| formula | symmetry | method | remark | alloy formation energy referenced to the Im-3m phases of tungsten and iron [meV/atom] |
|---|---|---|---|---|
| cubic FeW | Pm-3m | SCAN | doubtful: it includes the strain energy of another functional's geometry | 202.4 |